Calculated properties

crystal & space group & case & theory & result \\
\hline
GaAlO$_{3}$ & R32 & Sn$_{\mathrm{Ga}}$, 1 out of 8 & PBE & lattice constant a 5.000 Å; lattice parameter c 13.46 Å; avg. dopant–NN distance (6 neighbors) 2.175 Å; atomic volume change ΔΩ/Ω$_{0}$ 3.070 % \\
NbW$_{2}$CN$_{2}$ & P3m1 & Ta$_{\mathrm{Nb}}$, 1 out of 4 & PBE & lattice constant a 2.926 Å; lattice parameter c 8.626 Å; avg. dopant–NN distance (6 neighbors) 2.265 Å; atomic volume change ΔΩ/Ω$_{0}$ 0.018 % \\
HfTiSi$_{4}$ & Amm2 & - & PBE & lattice constant a 3.619 Å; b lattice parameter 3.612 Å; lattice parameter c 14.12 Å; calculated density 6.095 g/cm3; average nearest-neighbor distance ⟨d$_{NN}$⟩ 2.538 Å; minimum interatomic distance 2.409 Å \\
Mo$_{2}$SSe$_{2}$Te & P3m1 & Sb$_{\mathrm{Mo}}$ (next to 3 S and 3 Te), 25% Sb-doped & PBE+D3(BJ) & lattice constant a 3.316 Å; lattice parameter c 13.39 Å; avg. dopant–NN distance (6 neighbors) 2.949 Å; atomic volume change ΔΩ/Ω$_{0}$ 6.115 % \\